formula, symmetry, method, result
ScIrCu, Imma, r²SCAN, magnetic moment per atom 0.0 μB/atom
ZrFeCo(110) slab, Imma, r²SCAN, WF 3.8 eV